| Compound | Case | Theory | Remark | Segregation energy from its most stable site in bulk Ru (negative if bound) (most stable site) [eV] |
|---|---|---|---|---|
| Al at the symmetric tilt GB in hcp Ru with boundary plane (11$\bar{2}$3) and tilt axis [1$\bar{1}$00] | 1.21 solute atoms per nm² | DFT-PBEsol | the same calculation in r2SCAN missed its lab check | -0.84 |